Simulation summary

When the Se 3d5/2 level in hexagonal ordered W0.25Mo0.75Se2 [P-6m2, No. 187] is calculated with HSE06, the core-electron binding energy (CEBE) measured from the VB top is 53.38 eV.

We ran r2SCAN on the O 1s level in orthorhombic tin(II) tungstate (reference: IrO2, in space group 136) and found that its core-electron binding energy (CEBE) measured from the VB top is 529.35 eV, its core-level shift (CLS) is -0.65 eV, its initial-state contribution to the binding energy shift is -1.64 eV and its core-level shift due to final-state effects is 0.98 eV.

We ran r2SCAN on the V 2p level in zircon gadolinium orthovanadate (reference: vanadium, in space group 229) and found that its core-electron binding energy (CEBE) measured from the VB top is 514.14 eV, its core-level shift (CLS) is 2.04 eV, its initial-state contribution to the binding energy shift is -0.03 eV and its core-level shift due to final-state effects is 2.08 eV.

When the S 2p core level of Ag3AsS4 [Pmn21] (reference: 2H-TaS2, in space group 194) is calculated with r2SCAN, the core-electron binding energy (CEBE) measured from the VB top is 161.55 eV, the core-level shift (CLS) is 0.74 eV, the initial-state contribution to the binding energy shift is 0.40 eV and the core-level shift due to final-state effects is 0.34 eV.

We ran r2SCAN on the N 1s level in hexagonal antiperovskite Ba3BiN (reference: TiN, in space group 225) and found that its core-electron binding energy (CEBE) measured from the VB top is 394.37 eV, its core-level shift (CLS) is -2.80 eV, its initial-state contribution to the binding energy shift is -2.68 eV and its core-level shift due to final-state effects is -0.12 eV.

When the Nb 3d level in hexagonal lithium niobite [P63/mmc, No. 194] (reference: niobium, in space group 229) is calculated with r2SCAN, the core-electron binding energy (CEBE) measured from the VB top is 204.61 eV, the core-level shift (CLS) is 2.31 eV, the initial-state contribution to the binding energy shift is 1.54 eV and the core-level shift due to final-state effects is 0.77 eV.

When the Se 3d5/2 level in orthorhombic Sc2SeS2 [Immm, No. 71] is calculated with HSE06, the core-electron binding energy (CEBE) measured from the VB top is 51.88 eV.

We ran HSE06 on the O 1s level in tetragonal TiSn2O4 [P42/mbc, No. 135] and found that its core-electron binding energy (CEBE) measured from the VB top is 528.45 eV.